DFT results

## Sc3CuZnCd2Si2 [Amm2]
MS2 results
calculated VBM–CBM gap: 0.00 eV

## RbMgBO3 [P2_13], neutral Vac_Rb defect, supercell of 24 atoms
hybrid DFT (HSE06) results
calculated largest energy gap near the Fermi level: 5.885 eV
calculated occupied-unoccupied gap: 0.000 eV
net μ_spin per cell: 1 μB
maximum spin magnetic moment on a single atom: 0.096 μB

## AgCuAl [P2_1/m]
MACE-MPA-0 (machine-learned potential) results
cell volume per atom: 14.8 Å3/atom

## Hf3AlN [Cmcm], Ag_Hf defect (14-fold site), substitution level 1/18
DFT (r2SCAN) results
lattice parameter along the a axis: 3.269 Å
b lattice parameter: 11.38 Å
c: 8.957 Å
average bond length at the dopant site (2 nearest neighbors): 2.474 Å
volume change per atom: 0.311 %

## CuV2F12 [P-1], sheet, 1 layer
r²SCAN+D3(BJ)-ATM results
calculated VBM–CBM gap: 1.20 eV

## Zn2In2O5(11-20) surface [R3m], d_slab = 6.9 Å
r²SCAN+D3(BJ)-ATM results
calculated VBM–CBM gap: 1.28 eV
measured: Zn2In2O5 (phase not stated): band gap 2.9 eV (3.6e+20 carriers per cm³)

## Pd12In3Sb [P4/mmm], neutral Sb-on-In antisite (site 1 of 2), 32-atom cell, from the pure elements
optPBE-vdW results
remark: doubtful: it includes the strain energy of another functional's geometry
energy of formation: -0.02 eV

## Rb2CoO3(001) surface [Cmce], d_slab = 13.0 Å
hybrid DFT (HSE06) results
remark: not the ground state; doubtful: the cells may be in different spin or electronic states, so their differences needn't come from the stated change
calculated VBM–CBM gap: 1.64 eV

## Hg5SSeTe3 [Cm], Bi substituting for Te (site 3 of 3), 1 in 9
DFT (r2SCAN) results
remark: doubtful: it includes the strain energy of another functional's geometry
substitution energy E_sub: 1.26 eV

## Ti5Ga2N3 [R-3m]
DFT (LDA) results
D(E) averaged from about 0.4 eV below to about 0.4 eV above EF: 0.473 states/eV per atom

## Li4SrBi2(11-20) surface [R-3m], d_slab = 7.2 Å
HSE12+SOC results
conduction band minimum below the vacuum level: 3.31 eV

## tetragonal SrRuO3 [I4/mcm]
HSE12s results
maximum spin magnetic moment on a single atom: 1.319 μB
measured: SrRuO3 (perovskite, Pnma): ordered moment 1.4 μB (for Ru, neutron diffraction)

## Nb3PdS6(11-20) surface [R-3], d_slab = 8.7 Å
DFT (r2SCAN) results
mean NN distance: 2.390 Å
height difference between the highest and lowest nuclei in the film: 8.428 Å
shortest interatomic distance: 2.310 Å

## Sr2LaMn2O7 [I4/mmm], neutral Vac_O defect (site 1 of 3), supercell of 48 atoms
hybrid DFT (HSE06) results
D(E) averaged from about 0.4 eV below to about 0.4 eV above EF: 0.039 states/eV per atom
spin polarisation in the vicinity of the Fermi level: 100 %
net μ_spin per cell: 30 μB
maximum spin magnetic moment on a single atom: 3.424 μB

## Nb2W2S5Se3 [P1], Sb_Se defect (site 3 of 3), substitution level 1/6
rMS-RPBEl results
D(E) averaged from about 0.4 eV below to about 0.4 eV above EF: 0.556 states/eV per atom

## YSc4AlN6 [Cm], S_N defect (next to 1 Al, 3 Sc and 2 Y), substitution level 1/12
DFT (r2SCAN) results
substitution energy E_sub: 1.50 eV

## Sr2CuO2ClBr [I4mm], La_Sr defect (site 1 of 2), substitution level 1/10
r²SCAN+SOC results
substitution energy E_sub: -1.66 eV

## Hf4ZrCu(110) surface [P4/mmm], d_slab = 8.8 Å
DFT (r2SCAN) results
surface energy per unit area: 1.81 J m⁻²

## RbTiSe2(001) surface [C2/c], d_slab = 8.3 Å
DFT (PBEsol) results
valence band maximum below the vacuum level: 3.95 eV

## rock-salt ZnO [Fm-3m], (110) surface, 9.1 Å film
LAK results
valence band maximum below the vacuum level: 5.36 eV
measured: ZnO (P63mc): ionisation energy 7.82 eV (photoemission threshold)

## delafossite AgInO2 [R-3m], Zn_In defect, substitution level 1/7
hybrid DFT (HSE06) results
remark: doubtful
net μ_spin per cell: 0.996 μB

## HfPd4In3 [I4/mmm]
DFT (PBEsol) results
remark: without LO-TO splitting
highest optical phonon frequency at Γ: 167 cm⁻¹

## GeGa4Se7 [Pc], neutral Vac_Ge defect, 48-atom cell, μi = μi(pure element)
PET-OMat-S (machine-learned potential) results
energy of formation: 1.63 eV

## TaSn(001) surface [P2_13], d_slab = 13.5 Å
hybrid DFT (HSE06) results
calculated VBM–CBM gap: 0.00 eV